First-principles data

C7H6FN3O4S2 in P1, -1.2% biaxial strain in the (001) plane; r2SCAN+D3(BJ) (remark: doubtful: the cell isn't fully relaxed); hole eff. mass (directional harmonic avg.) 5.381 m_e; strain energy per atom 0.183 meV atom⁻¹; average of the two in-plane principal stresses (tension taken as positive) -0.358 GPa